DFT results

1. Al1 Ga2 In1 O6 (space group C2/m): HSE06 calculated minimum direct band gap 4.11 eV, calculated Eg (with SOC) 4.09 eV